| crystal | space group | case | functional | DFT-RPBE adsorption energy Ead of molecularly adsorbed O2 [eV] |
|---|---|---|---|---|
| Pd3S | Cmcm | (112) surface plane | RPBE | -0.56 |